Relaxed structures from a DFT study of interstitial H in amorphous In-Sn-Zn oxide (In:Sn:Zn = 1:1:1)

They can include metastable forms and reference structures, such as a clean host or a free molecule. Learned potentials proposed many of the starting structures, and made any amorphous part.

A periodic cell (HIn20O90Sn20Zn20, charge +1), relaxed in r2SCAN:
151
Lattice="12.3879 0 0 0 12.3879 0 0 0 12.3879" pbc="T T T"
O 5.337 1.935 0.143
O 3.373 5.568 0.056
In 10.726 6.914 0.139
O 12.104 0.434 0.175
Sn 1.5 1.391 0.171
O 2.994 12.348 0.179
O 2.617 3.056 0.304
O 0.03 3.227 0.335
O 4.636 10.318 0.293
In 7.455 1.933 0.409
Sn 1.46 4.794 0.366
O 7.282 12.263 0.43
O 5.42 7.477 0.823
O 9.665 1.77 0.934
O 11.791 8.773 0.926
O 0.327 6.334 1.105
O 9.931 10.983 1.054
Sn 7.418 7.418 1.269
H 4.764 1.511 1.532
O 1.9 10.26 1.646
Sn 10.853 0.265 1.744
O 10.266 4.481 1.74
Sn 1.249 8.328 1.688
O 4.566 4.26 1.935
Zn 4.145 6.327 1.906
O 9.518 7.35 1.915
Zn 5.161 9.399 1.949
In 8.063 11.12 2.063
O 1.743 1.283 2.206
O 7.415 5.606 2.166
Zn 11.946 3.565 2.314
O 7.144 9.145 2.294
O 7.221 2.394 2.405
O 4.455 1.209 2.451
O 1.394 4.279 2.525
In 3.053 11.876 2.477
Zn 10.714 8.915 2.557
O 2.45 7.025 2.776
O 11.327 1.965 3.043
In 3.181 3.04 3.082
O 11.915 11.653 3.135
Sn 9.185 5.717 3.239
O 9.384 0.154 3.263
In 9.157 2.267 3.281
Zn 6.024 4.746 3.337
In 0.516 6.006 3.43
O 0.001 8.123 3.382
O 4.204 10.291 3.4
O 6.669 11.808 3.413
O 9.619 9.898 3.737
Sn 6.149 1.355 3.77
O 5.088 6.657 3.769
In 0.578 0.954 4.014
O 8.813 4.029 4.199
O 10.957 5.75 4.202
O 5.113 3.1 4.287
Zn 8.073 9.008 4.277
O 8.105 7.081 4.437
O 2.206 11.99 4.479
Sn 10.531 11.425 4.723
O 2.096 2.264 4.766
In 3.233 6.839 4.931
Zn 2.875 10.141 4.926
Zn 5.575 10.92 4.87
O 7.754 1.728 5.007
O 4.997 0.473 5.105
O 3.249 4.763 5.328
O 2.134 8.516 5.395
O 6.445 5.025 5.514
O 0.822 5.864 5.545
Sn 6.313 7.109 5.49
In 0.129 8.406 5.504
O 6.584 9.306 5.454
O 11.62 0.6 5.602
O 12.004 10.364 5.644
Sn 3.239 0.715 5.941
In 8.047 3.578 6.135
O 11.883 3.487 6.238
In 1.588 3.775 6.245
Sn 4.873 3.907 6.207
Sn 11.224 5.422 6.295
Zn 8.078 0.488 6.438
O 4.542 7.325 6.436
O 3.786 11.088 6.397
O 9.354 11.43 6.364
O 11.068 7.496 6.606
O 9.317 5.092 6.725
Zn 11.002 1.899 6.953
O 3.628 2.478 6.956
In 0.293 11.65 7.116
O 1.724 0.775 7.278
O 6.319 2.965 7.333
O 6.671 11.814 7.257
O 9.123 2.149 7.379
O 6.976 7.368 7.394
Zn 6.916 9.655 7.431
Zn 8.248 6.074 7.939
O 4.683 4.993 8.051
O 1.676 10.387 8.053
O 11.348 0.34 8.347
O 11.652 5.665 8.313
Zn 5.104 7.436 8.345
O 1.603 3.717 8.361
Sn 3.606 10.711 8.352
O 5.205 9.53 8.495
O 11.268 9.702 8.513
In 9.709 11.172 8.512
Sn 11.151 7.654 8.671
O 4.152 0.282 8.756
Sn 6.249 0.347 8.936
In 2.631 1.865 8.926
O 8.193 9.762 8.941
Sn 5.833 3.807 9.211
O 7.754 4.531 9.214
O 9.312 7.064 9.174
In 2.875 5.019 9.301
O 8.318 0.309 9.405
In 8.747 2.453 9.445
Zn 0.643 9.749 9.503
O 0.487 7.839 9.65
O 3.633 6.878 9.822
O 6.559 2.089 9.909
Zn 11.98 4.673 9.87
O 3.939 3.299 10.133
O 6.276 7.689 10.212
O 3.416 10.055 10.291
In 11.681 0.688 10.392
O 10.714 2.608 10.373
Sn 8.328 8.321 10.393
O 1.303 1.373 10.524
O 6.008 11.649 10.563
Zn 1.919 7.29 10.742
O 10.209 11.552 10.674
O 1.261 5.239 10.788
In 5.539 9.617 10.757
Zn 7.829 5.159 11.1
O 10.304 8.444 11.091
O 5.814 4.821 11.184
O 0.722 10.676 11.181
Zn 8.157 11.492 11.168
O 10.732 5.202 11.348
Zn 4.932 6.698 11.36
O 8.413 3.369 11.634
O 7.578 9.617 11.734
O 8.287 6.801 11.939
In 11.168 10.18 11.892
Sn 2.556 10.369 12.067
Zn 5.193 12.284 12.228
Sn 10.365 3.455 12.288
Sn 4.462 3.735 12.27
O 2.265 8.321 12.32

A periodic cell (HIn20O90Sn20Zn20, charge +1), relaxed in HSE06:
151
Lattice="12.3879 0 0 0 12.3879 0 0 0 12.3879" pbc="T T T"
O 5.339 1.947 0.148
O 3.364 5.543 0.062
In 10.719 6.92 0.15
O 12.1 0.456 0.188
Sn 1.499 1.379 0.161
O 2.97 12.331 0.189
O 2.598 3.048 0.269
O 0.014 3.243 0.321
O 4.63 10.32 0.282
In 7.449 1.943 0.446
Sn 1.453 4.785 0.363
O 7.297 12.282 0.423
O 5.425 7.463 0.843
O 11.792 8.767 0.94
O 9.664 1.783 0.979
O 0.33 6.33 1.088
O 9.941 11.011 1.066
Sn 7.413 7.392 1.293
H 4.765 1.504 1.538
O 1.921 10.23 1.649
O 10.263 4.49 1.727
Sn 1.248 8.313 1.673
Sn 10.863 0.28 1.762
O 4.542 4.232 1.93
Zn 4.128 6.309 1.902
O 9.511 7.324 1.918
Zn 5.17 9.388 1.921
In 8.073 11.131 2.043
O 1.752 1.292 2.199
O 7.416 5.59 2.178
Zn 11.934 3.559 2.297
O 7.171 9.145 2.265
O 4.457 1.191 2.445
O 7.217 2.386 2.432
O 1.389 4.278 2.508
In 3.045 11.865 2.472
Zn 10.716 8.886 2.571
O 2.44 7.022 2.77
O 11.335 1.963 3.053
In 3.168 3.004 3.059
O 11.921 11.671 3.144
Sn 9.19 5.69 3.23
O 9.4 0.145 3.281
In 9.15 2.241 3.297
Zn 5.995 4.742 3.345
In 0.527 6.002 3.42
O 0.015 8.109 3.374
O 4.213 10.289 3.381
O 6.692 11.826 3.382
Sn 6.141 1.353 3.783
O 5.079 6.646 3.776
O 9.653 9.888 3.766
In 0.588 0.959 4.016
O 8.858 4.008 4.205
O 10.962 5.746 4.181
O 5.083 3.079 4.293
Zn 8.099 8.986 4.272
O 8.095 7.06 4.416
O 2.22 12.002 4.463
Sn 10.547 11.43 4.732
O 2.098 2.276 4.764
Zn 5.61 10.895 4.792
In 3.247 6.834 4.94
Zn 2.905 10.143 4.933
O 7.739 1.735 5.013
O 4.988 0.425 5.072
O 3.26 4.779 5.39
O 2.145 8.509 5.377
O 6.602 9.295 5.444
O 6.437 5.01 5.487
O 0.818 5.838 5.519
Sn 6.324 7.092 5.49
In 0.146 8.436 5.469
O 11.635 0.603 5.601
O 12.02 10.38 5.659
Sn 3.249 0.708 5.931
In 8.058 3.59 6.128
In 1.584 3.787 6.231
Sn 4.88 3.893 6.212
O 11.888 3.501 6.252
Sn 11.227 5.424 6.263
O 4.561 7.339 6.422
O 3.741 11.108 6.426
O 9.377 11.456 6.37
Zn 8.088 0.505 6.455
O 11.103 7.502 6.561
O 9.324 5.109 6.711
O 3.685 2.43 6.947
Zn 11.007 1.9 6.954
In 0.305 11.673 7.122
O 1.735 0.786 7.262
O 6.347 3.003 7.328
O 6.668 11.842 7.267
O 9.126 2.168 7.387
O 6.981 7.338 7.384
Zn 6.903 9.676 7.426
Zn 8.271 6.071 7.969
O 4.696 4.975 8.055
O 1.658 10.419 8.1
O 1.667 3.715 8.326
O 11.647 5.694 8.277
Zn 5.113 7.455 8.335
O 11.356 0.333 8.355
Sn 3.587 10.73 8.372
O 5.187 9.555 8.491
O 11.253 9.696 8.507
In 9.711 11.171 8.514
Sn 11.148 7.673 8.605
O 4.145 0.278 8.783
Sn 6.239 0.342 8.942
In 2.631 1.861 8.913
O 8.205 9.752 8.919
Sn 5.844 3.811 9.207
O 7.759 4.524 9.241
O 9.335 7.101 9.182
In 2.902 5.002 9.302
O 8.31 0.3 9.404
In 8.731 2.437 9.446
Zn 0.613 9.743 9.523
O 0.42 7.83 9.686
O 3.626 6.863 9.815
O 6.56 2.088 9.875
Zn 11.973 4.842 9.902
O 3.95 3.29 10.128
O 6.266 7.716 10.21
O 3.413 10.059 10.299
In 11.669 0.69 10.4
O 10.634 2.544 10.425
Sn 8.322 8.338 10.399
O 1.296 1.357 10.518
O 5.989 11.665 10.562
Zn 1.915 7.294 10.72
In 5.537 9.639 10.744
O 10.228 11.541 10.669
O 1.281 5.246 10.788
Zn 7.807 5.149 11.134
O 5.792 4.811 11.183
O 10.247 8.464 11.17
O 0.714 10.647 11.216
Zn 8.16 11.509 11.155
O 10.708 5.205 11.367
Zn 4.939 6.696 11.354
O 8.392 3.375 11.686
O 7.559 9.654 11.69
O 8.238 6.818 11.944
In 11.157 10.18 11.916
Sn 2.554 10.356 12.072
Zn 5.193 12.29 12.229
Sn 10.348 3.448 12.294
Sn 4.446 3.725 12.261
O 2.257 8.316 12.312

A periodic cell (HIn20O90Sn20Zn20, charge -1), relaxed in r2SCAN:
151
Lattice="12.3879 0 0 0 12.3879 0 0 0 12.3879" pbc="T T T"
O 12.142 0.259 0.004
Sn 1.462 1.371 0.147
O 3.432 5.508 0.093
O 2.951 12.332 0.145
In 10.715 6.75 0.159
O 2.669 2.997 0.316
O 0.056 3.187 0.305
In 7.511 1.892 0.388
Sn 1.517 4.757 0.402
O 4.642 10.337 0.37
O 7.39 12.211 0.477
O 5.402 7.522 0.782
O 11.822 8.722 0.89
O 9.673 1.832 0.955
O 0.348 6.3 1.09
Sn 7.433 7.629 1.072
O 9.98 10.893 1.063
O 10.291 4.652 1.538
Sn 10.898 0.198 1.641
Sn 1.257 8.282 1.693
O 1.905 10.23 1.671
O 4.708 4.219 1.891
O 9.493 7.464 1.851
H 11.867 1.595 2.018
O 7.38 5.804 2.045
Zn 4.315 6.288 2.002
Zn 5.122 9.393 2.088
O 1.726 1.259 2.188
In 8.098 11.131 2.151
Zn 11.823 3.512 2.293
O 7.114 9.198 2.347
O 7.183 2.381 2.378
O 1.4 4.219 2.48
Zn 10.704 8.981 2.48
In 3.019 11.896 2.529
O 4.399 1.113 2.55
O 2.423 6.964 2.779
In 3.238 2.905 2.938
Zn 6.42 4.286 3.004
O 9.457 0.213 3.218
Sn 9.085 5.866 3.193
O 11.923 11.691 3.181
In 9.165 2.314 3.33
In 0.464 5.931 3.387
O 12.338 8.081 3.353
O 4.162 10.332 3.499
O 6.704 11.791 3.531
Sn 6.052 1.303 3.737
O 9.601 9.935 3.716
O 11.182 2.646 3.835
O 5.016 7.032 3.765
In 0.444 1.151 3.96
O 8.374 4.154 3.956
O 10.853 5.729 4.152
O 5.144 3.141 4.262
Zn 8.034 9.062 4.277
O 8.096 7.15 4.48
O 2.104 12.051 4.537
O 2.09 2.323 4.728
Sn 10.548 11.436 4.72
In 3.209 6.944 4.912
O 7.737 1.741 4.954
Zn 2.781 10.198 4.97
Zn 5.523 10.96 5.006
O 5.059 0.559 5.291
O 3.205 4.883 5.383
O 2.044 8.559 5.402
O 0.726 5.847 5.499
Sn 6.249 7.184 5.464
In 0.043 8.363 5.463
O 6.579 9.355 5.495
O 11.649 0.581 5.63
O 6.396 5.144 5.62
O 11.946 10.325 5.688
Sn 3.2 0.79 5.894
In 7.949 3.592 6.052
Sn 4.836 3.987 6.147
In 1.592 3.806 6.268
Sn 11.181 5.396 6.263
O 9.333 11.443 6.341
Zn 8.026 0.489 6.398
O 11.915 3.503 6.439
O 3.774 11.117 6.405
O 4.492 7.403 6.469
O 9.259 5.063 6.605
O 11.009 7.465 6.6
Zn 10.955 1.897 6.899
O 3.547 2.581 6.941
In 0.343 11.674 7.055
O 6.254 2.982 7.249
O 1.755 0.801 7.311
O 9.079 2.149 7.313
O 6.705 11.759 7.295
O 6.954 7.438 7.386
Zn 6.922 9.605 7.487
Zn 8.192 6.062 7.831
O 4.681 5.036 8.059
O 1.694 10.427 8.05
O 11.339 0.259 8.319
O 11.555 5.629 8.291
O 1.56 3.789 8.439
Zn 5.082 7.447 8.358
Sn 3.623 10.736 8.367
O 5.213 9.555 8.54
O 11.23 9.635 8.543
In 9.7 11.132 8.489
Sn 11.129 7.596 8.685
O 4.196 0.278 8.822
In 2.647 1.892 8.936
Sn 6.284 0.257 8.996
Sn 5.827 3.784 9.139
O 7.74 4.521 9.134
O 9.247 7.065 9.06
O 8.145 9.8 9.1
In 2.927 5.047 9.324
O 8.352 0.287 9.399
In 8.75 2.435 9.386
Zn 0.657 9.669 9.424
O 0.577 7.749 9.473
Zn 12.189 4.635 9.747
O 6.591 2.071 9.787
O 3.637 6.92 9.848
O 3.95 3.277 10.093
O 6.271 7.693 10.234
In 11.688 0.608 10.335
O 10.69 2.482 10.339
O 3.447 10.077 10.321
Sn 8.342 8.232 10.393
O 1.3 1.387 10.488
O 10.173 11.448 10.676
O 6.107 11.594 10.676
O 1.338 5.261 10.829
Zn 1.889 7.298 10.757
In 5.522 9.588 10.842
Zn 7.789 5.103 11.044
O 10.37 8.299 11.026
O 5.802 4.806 11.119
O 0.747 10.529 11.127
O 10.853 5.141 11.2
Zn 8.195 11.453 11.201
Zn 4.893 6.674 11.396
O 8.429 3.337 11.555
In 11.194 10.073 11.83
O 8.36 6.694 11.872
O 7.618 9.332 11.961
Sn 2.556 10.354 12.09
Sn 10.395 3.449 12.181
O 5.468 1.919 12.328
Sn 4.521 3.668 12.254
O 2.292 8.296 12.33
Zn 5.145 12.338 12.356

A periodic cell (HIn20O90Sn20Zn20, charge -1), relaxed in HSE06:
151
Lattice="12.3879 0 0 0 12.3879 0 0 0 12.3879" pbc="T T T"
O 12.133 0.274 0.004
Sn 1.452 1.367 0.14
O 3.416 5.486 0.091
O 2.93 12.324 0.142
In 10.709 6.761 0.168
O 2.648 2.991 0.287
O 0.04 3.195 0.299
O 4.634 10.344 0.35
In 7.504 1.891 0.414
Sn 1.504 4.747 0.398
O 7.423 12.223 0.47
O 5.404 7.514 0.789
O 11.83 8.727 0.906
O 9.674 1.847 0.992
O 0.348 6.298 1.075
Sn 7.427 7.625 1.07
O 9.995 10.918 1.077
O 10.281 4.657 1.537
Sn 10.903 0.215 1.657
Sn 1.26 8.278 1.681
O 1.929 10.213 1.67
O 9.488 7.452 1.85
O 4.686 4.199 1.886
H 11.899 1.585 2.001
O 7.383 5.808 2.048
Zn 4.306 6.284 2.005
Zn 5.137 9.421 2.054
In 8.113 11.143 2.143
O 1.731 1.264 2.178
Zn 11.81 3.527 2.294
O 7.132 9.205 2.328
O 7.177 2.378 2.393
O 1.391 4.227 2.468
Zn 10.706 8.968 2.491
In 3.013 11.899 2.528
O 4.395 1.109 2.559
O 2.417 6.973 2.774
In 3.237 2.887 2.935
Zn 6.412 4.284 3.003
O 9.466 0.208 3.229
Sn 9.085 5.856 3.185
O 11.922 11.708 3.194
In 9.16 2.303 3.341
O 12.351 8.077 3.349
In 0.477 5.941 3.377
O 4.172 10.339 3.482
O 6.716 11.81 3.501
Sn 6.048 1.306 3.742
O 9.618 9.936 3.735
O 11.179 2.615 3.814
O 5.013 6.99 3.788
In 0.45 1.151 3.961
O 8.389 4.149 3.953
O 10.858 5.719 4.13
O 5.138 3.132 4.266
Zn 8.042 9.044 4.262
O 8.089 7.135 4.468
O 2.121 12.057 4.524
O 2.093 2.323 4.722
Sn 10.559 11.441 4.729
In 3.222 6.931 4.928
O 7.732 1.75 4.959
Zn 2.811 10.197 4.971
Zn 5.545 10.946 4.953
O 5.053 0.526 5.265
O 3.216 4.884 5.421
In 0.065 8.391 5.435
O 2.061 8.55 5.388
O 0.73 5.828 5.473
Sn 6.257 7.169 5.469
O 6.586 9.344 5.487
O 11.664 0.581 5.634
O 6.394 5.133 5.619
O 11.959 10.337 5.698
Sn 3.209 0.779 5.888
In 7.956 3.605 6.049
Sn 4.844 3.973 6.151
Sn 11.192 5.394 6.231
In 1.599 3.803 6.255
Zn 8.039 0.506 6.413
O 11.924 3.515 6.424
O 3.748 11.132 6.426
O 9.357 11.465 6.35
O 4.508 7.4 6.469
O 9.276 5.068 6.602
O 11.048 7.465 6.559
Zn 10.962 1.906 6.891
O 3.583 2.545 6.92
In 0.347 11.688 7.066
O 6.274 2.999 7.248
O 1.77 0.798 7.301
O 9.088 2.167 7.324
O 6.712 11.778 7.309
O 6.966 7.426 7.379
Zn 6.91 9.605 7.488
Zn 8.216 6.061 7.855
O 4.687 5.009 8.063
O 1.682 10.446 8.082
O 11.348 0.25 8.335
O 11.562 5.647 8.259
O 1.612 3.78 8.398
Zn 5.086 7.459 8.357
Sn 3.609 10.751 8.379
O 5.195 9.574 8.538
O 11.212 9.627 8.536
In 9.702 11.134 8.498
Sn 11.131 7.607 8.62
O 4.196 0.272 8.841
In 2.643 1.889 8.925
Sn 6.281 0.25 9.002
Sn 5.832 3.777 9.137
O 9.272 7.096 9.071
O 8.151 9.797 9.104
O 7.738 4.512 9.154
In 2.94 5.022 9.324
O 8.349 0.283 9.404
In 8.738 2.425 9.391
Zn 0.633 9.671 9.439
O 0.517 7.751 9.519
O 6.589 2.065 9.765
Zn 12.147 4.739 9.783
O 3.627 6.893 9.843
O 3.956 3.261 10.085
O 6.259 7.714 10.229
In 11.675 0.62 10.343
O 3.445 10.085 10.326
O 10.642 2.461 10.374
Sn 8.341 8.242 10.407
O 1.294 1.38 10.483
Zn 1.888 7.285 10.748
O 10.187 11.443 10.675
O 6.101 11.601 10.676
O 1.34 5.247 10.823
In 5.521 9.601 10.834
O 5.78 4.79 11.119
Zn 7.767 5.084 11.072
O 10.317 8.325 11.105
O 10.82 5.144 11.226
O 0.739 10.511 11.153
Zn 8.201 11.46 11.194
Zn 4.897 6.666 11.39
O 8.415 3.328 11.59
O 8.32 6.699 11.868
In 11.187 10.079 11.854
O 7.59 9.328 11.957
Sn 2.55 10.347 12.09
Sn 10.378 3.446 12.199
O 5.468 1.931 12.331
Sn 4.501 3.662 12.25
O 2.282 8.298 12.323
Zn 5.114 12.355 12.326

A periodic cell (In20O90Sn20Zn20), relaxed in r2SCAN:
150
Lattice="12.3879 0 0 0 12.3879 0 0 0 12.3879" pbc="T T T"
O 3.423 5.542 0.101
O 12.075 0.44 0.19
Sn 1.475 1.407 0.185
In 10.727 6.818 0.164
O 2.949 12.358 0.183
O 0.054 3.224 0.326
In 7.468 1.919 0.403
O 2.659 3.035 0.358
Sn 1.513 4.797 0.403
O 4.622 10.345 0.407
O 7.351 12.242 0.493
O 5.407 7.52 0.81
O 11.815 8.751 0.94
O 9.657 1.817 0.978
O 0.346 6.325 1.111
Sn 7.434 7.601 1.125
O 9.956 10.959 1.116
O 10.28 4.61 1.61
Sn 1.259 8.307 1.714
O 1.898 10.253 1.701
Sn 10.839 0.286 1.768
O 4.678 4.249 1.923
O 9.511 7.444 1.883
Zn 4.303 6.302 2.024
O 7.395 5.766 2.104
Zn 5.118 9.361 2.105
In 8.062 11.108 2.133
O 1.668 1.275 2.212
Zn 11.891 3.62 2.284
O 7.143 2.432 2.397
O 7.125 9.174 2.388
O 1.397 4.255 2.521
Zn 10.714 8.968 2.538
In 3.048 11.893 2.533
O 4.374 1.131 2.559
O 2.441 6.999 2.798
In 3.226 2.923 2.966
O 11.275 2.041 3.084
Zn 6.362 4.338 3.091
Sn 9.132 5.83 3.202
O 11.909 11.713 3.175
O 9.371 0.169 3.281
In 9.103 2.275 3.298
In 0.53 5.982 3.445
O 12.36 8.098 3.398
O 4.17 10.312 3.517
O 6.661 11.792 3.488
Sn 6.033 1.304 3.745
O 5.038 7.05 3.779
O 9.641 9.912 3.782
In 0.56 1.034 4.042
O 8.543 4.103 4.029
O 10.919 5.637 4.146
O 5.119 3.119 4.28
Zn 8.07 9.041 4.311
O 8.144 7.123 4.498
O 2.165 12.035 4.551
O 2.115 2.314 4.761
Sn 10.53 11.452 4.758
In 3.242 6.951 4.946
O 7.721 1.741 4.969
Zn 2.823 10.182 4.999
Zn 5.55 10.936 4.98
O 5.078 0.52 5.303
O 3.218 4.878 5.381
O 6.404 5.111 5.508
Sn 6.287 7.17 5.477
In 0.07 8.414 5.503
O 2.072 8.557 5.459
O 6.607 9.351 5.519
O 11.618 0.627 5.632
O 0.756 5.867 5.557
O 11.991 10.385 5.685
Sn 3.241 0.773 5.954
In 7.979 3.598 6.081
Sn 4.846 3.985 6.159
O 11.881 3.479 6.26
In 1.593 3.805 6.267
Sn 11.197 5.412 6.269
Zn 8.012 0.501 6.423
O 9.335 11.464 6.386
O 4.534 7.391 6.488
O 3.76 11.118 6.456
O 11.009 7.49 6.589
O 9.283 5.074 6.656
Zn 10.966 1.908 6.974
O 3.582 2.567 6.971
In 0.317 11.692 7.123
O 1.735 0.823 7.312
O 6.28 3.02 7.267
O 6.705 11.772 7.334
O 9.081 2.156 7.35
O 6.979 7.414 7.403
Zn 6.914 9.621 7.513
Zn 8.226 6.068 7.894
O 4.682 5.041 8.059
O 1.662 10.451 8.13
O 11.602 5.658 8.286
O 11.333 0.315 8.369
O 1.549 3.777 8.415
Zn 5.103 7.456 8.379
Sn 3.602 10.728 8.412
O 11.225 9.682 8.534
In 9.683 11.169 8.531
O 5.205 9.559 8.574
Sn 11.134 7.637 8.663
O 4.169 0.284 8.842
Sn 6.26 0.27 9.026
In 2.628 1.897 8.959
O 9.281 7.087 9.118
O 8.142 9.813 9.124
Sn 5.82 3.802 9.163
O 7.745 4.529 9.177
In 2.908 5.049 9.308
In 8.737 2.446 9.424
O 8.333 0.3 9.451
Zn 0.6 9.74 9.522
O 0.511 7.819 9.578
O 6.574 2.086 9.81
Zn 12.129 4.697 9.806
O 3.631 6.915 9.849
O 3.928 3.298 10.11
O 6.27 7.7 10.255
In 11.674 0.63 10.417
O 10.681 2.514 10.378
Sn 8.336 8.262 10.434
O 3.423 10.069 10.358
O 1.281 1.385 10.537
O 10.18 11.494 10.717
O 6.073 11.606 10.699
O 1.326 5.274 10.825
Zn 1.905 7.316 10.755
In 5.513 9.594 10.883
O 5.796 4.819 11.139
Zn 7.786 5.12 11.079
O 10.329 8.38 11.101
O 0.696 10.672 11.2
Zn 8.17 11.479 11.226
O 10.822 5.172 11.257
Zn 4.894 6.683 11.403
O 8.421 3.353 11.606
O 8.35 6.712 11.909
In 11.156 10.131 11.925
O 7.588 9.366 11.991
Sn 2.538 10.386 12.119
Sn 10.386 3.46 12.224
O 5.433 1.942 12.346
Sn 4.508 3.698 12.277
O 2.253 8.335 12.334
Zn 5.142 12.348 12.383

A periodic cell (HIn20O90Sn20Zn20, charge +1), relaxed in r2SCAN:
151
Lattice="12.3879 0 0 0 12.3879 0 0 0 12.3879" pbc="T T T"
Sn 1.35 1.458 0.048
O 11.977 0.42 0.111
O 3.376 5.552 0.069
O 7.669 12.272 0.137
In 10.773 6.821 0.197
In 7.419 1.884 0.303
O 2.587 3.047 0.274
O 0 3.214 0.321
Sn 1.469 4.793 0.379
O 4.598 10.693 0.38
O 5.45 7.408 0.718
O 11.946 8.818 0.906
O 9.616 1.821 0.988
O 0.371 6.34 1.112
Sn 7.422 7.581 1.137
O 9.962 10.784 1.131
O 10.301 4.606 1.635
Sn 10.746 0.207 1.707
Sn 1.365 8.392 1.741
In 7.867 11.005 1.736
O 2.174 10.301 1.764
O 4.666 4.319 1.915
Zn 4.262 6.384 1.908
O 9.54 7.433 1.877
O 1.527 1.246 2.074
O 7.428 5.757 2.114
H 2.503 1.144 2.244
O 7.086 2.399 2.306
Zn 11.876 3.553 2.313
In 4.093 11.457 2.307
Zn 10.732 9.066 2.402
O 1.379 4.255 2.517
O 7.254 9.112 2.52
O 4.045 1.186 2.686
O 2.526 7.016 2.8
O 6.239 11.884 2.767
Zn 6.435 4.278 2.932
O 11.236 1.939 3.034
O 11.85 11.639 3.1
In 9.052 2.159 3.236
In 3.285 3.302 3.241
Sn 9.17 5.794 3.192
O 9.231 12.376 3.186
In 0.53 6.001 3.408
O 0.059 8.098 3.353
Zn 5.549 8.966 3.451
Sn 5.94 1.302 3.641
O 5.116 7.114 3.826
In 0.554 0.912 3.947
O 8.551 4.028 3.975
O 9.961 9.625 4.026
O 4.255 10.227 3.959
O 10.942 5.639 4.152
O 5.245 3.155 4.263
Zn 8.286 8.979 4.428
O 8.168 7.053 4.542
O 2.065 2.289 4.691
Sn 10.514 11.41 4.718
O 7.656 1.63 4.87
O 1.898 11.989 4.917
In 3.209 6.951 4.963
O 3.3 4.796 5.118
Zn 2.679 10.223 5.128
O 5.046 0.509 5.231
In 12.357 8.484 5.416
O 6.628 9.31 5.418
O 11.531 0.637 5.519
O 0.823 5.764 5.519
O 2.012 8.53 5.53
O 6.467 5.092 5.647
Sn 6.367 7.107 5.575
Zn 5.489 10.982 5.63
O 11.951 10.418 5.776
Sn 3.193 0.821 5.913
In 7.991 3.557 6.013
O 11.873 3.457 6.236
In 1.585 3.779 6.216
Sn 4.886 3.985 6.174
Sn 11.211 5.377 6.251
O 9.26 11.382 6.316
Zn 8.053 0.495 6.392
O 4.556 7.274 6.491
O 9.281 5.051 6.641
O 11.055 7.434 6.57
O 3.734 11.203 6.57
Zn 10.966 1.893 6.904
O 3.583 2.613 6.877
In 0.446 11.812 6.973
O 9.068 2.149 7.245
O 6.645 11.709 7.216
O 1.714 1.01 7.313
O 6.286 2.929 7.287
O 7.026 7.478 7.465
Zn 6.964 9.536 7.668
Zn 8.276 6.055 7.912
O 4.678 5.005 8.038
O 11.341 0.309 8.243
O 1.662 10.62 8.21
O 1.579 3.848 8.343
O 11.557 5.599 8.29
Zn 5.022 7.537 8.4
In 9.78 11.125 8.393
O 5.162 9.559 8.472
O 11.2 9.591 8.531
Sn 3.6 10.78 8.524
Sn 11.157 7.575 8.639
Sn 6.243 0.334 8.881
O 4.157 0.367 8.88
In 2.586 1.972 8.952
O 9.274 7.144 9.123
O 8.334 0.326 9.167
Sn 5.807 3.78 9.171
O 7.732 4.524 9.16
In 8.728 2.49 9.33
In 2.892 5.088 9.295
O 8.164 9.916 9.287
Zn 0.574 9.728 9.452
O 0.53 7.803 9.563
O 6.59 2.068 9.847
Zn 12.092 4.675 9.828
O 3.642 6.933 9.836
O 3.907 3.306 10.087
In 11.608 0.672 10.295
O 10.613 2.55 10.337
O 6.283 7.822 10.256
O 1.123 1.55 10.424
O 3.498 10.04 10.416
Sn 8.353 8.272 10.51
O 6.025 11.634 10.54
O 10.226 11.492 10.581
O 1.3 5.282 10.801
Zn 1.907 7.343 10.786
Zn 8.222 11.554 10.852
O 5.772 4.802 11.112
Zn 7.767 5.12 11.076
In 5.552 9.644 11.075
O 0.705 10.666 11.145
O 10.306 8.388 11.184
O 10.81 5.176 11.285
Zn 4.943 6.687 11.342
O 8.389 3.374 11.614
Zn 4.815 0.183 11.856
O 8.33 6.701 11.903
In 11.181 10.155 11.868
Sn 2.496 10.465 12.111
O 2.83 0.104 12.203
Sn 10.337 3.465 12.238
O 7.54 9.318 12.169
Sn 4.436 3.73 12.27
O 2.302 8.386 12.333
O 5.358 1.971 12.361
